First-principles data

Q: What does r²SCAN give for the interfacial carbon interstitial in coincidence-matched NiAl(110)/Ru(0001) (solute coverage 1 atom per 0.93 nm², 8:15 coincidence cell, 30° rotation, Ru strained -0.2% and -2.2%) (remark: not checked against measurements; an idealized interface, with no sites tried inside the Ru; the conductor would break within itself first)?
A: The free-surface segregation energy from an interstitial site in bulk NiAl (negative if bound) (solute on the NiAl fracture surface) is -2.13 eV.

Task: estimate the r²SCAN result for NiAl(110) / cubic 3C-SiC(111) (Si-terminated) coincidence interface containing interstitial C (area per solute 1.16 nm², supercell with 10:14 surface cells, rotation angle 10.9°, in-plane strains in SiC of 1.4% and -0.6%) (remark: not checked against measurements; an idealized interface, with no sites tried inside the SiC; includes a transfer of charge that parted faces wouldn't have).
Answer: free-surface segregation energy from an interstitial site in bulk NiAl (negative if bound) (solute on the SiC fracture surface) -2.66 eV

Q: What does r²SCAN give for B interstitial at the coincidence-site-lattice interface between NiAl(110) and Ta-terminated TaN(0001) with the WC structure (area per solute 1.51 nm², supercell with 13:20 surface cells, rotation angle 16.1°, in-plane strains in TaN of 1.5% and -0.6%) (remark: not checked against measurements; an idealized interface, with no sites tried inside the TaN; the host has moments that may be an artifact; the conductor would break within itself first)?
A: The free-surface segregation energy from an interstitial site in bulk NiAl (negative if bound) (solute on the NiAl fracture surface) is -2.33 eV.